DFT results

According to ωB97X-D3(BJ), an intermediate of the gas-phase protolysis Ru(CH2CHCH2)2(cod) + HCl → Ru(CH2CHCH2)(cod)Cl + CH3CHCH2 (singlet, whose only reacting bonds are the old Ru-C and the new H-C; cod: 1,5-cyclooctadiene) has a H–C distance (bond formed in the reaction) of 1.21 Å and a Mayer bond index of the H-C bond that the reaction creates of 0.62.
At the r2SCAN + harmonic transition-state theory level, a regular Zr-O bond near the interface of monoclinic ZrO2(001) on amorphous SiO2 (0.3 Å into the monoclinic ZrO2 from interface 1, total charge 0, reaction: Zr-O + H2 → Zr-H + H-O) (remark: one path at one site in one model; only H's modes are counted; no tunnelling; not checked against measurements) shows a deuterium kinetic isotope effect (k_H/k_D) on the forward rate constant at 125 °C of 1.5, a deuterium kinetic isotope effect (k_H/k_D) on the forward rate constant at 400 °C of 1.7, a KIE (k_H/k_D) of the reverse reaction at 125 °C of 3.5 and a KIE (k_H/k_D) of the reverse reaction at 400 °C of 2.3.